DFT results

We ran rev-vdW-DF2 on BiBr3 (space group P21/c) (-1% uniaxial strain along [010]) and found that its calculated Eg^dir is 2.621 eV.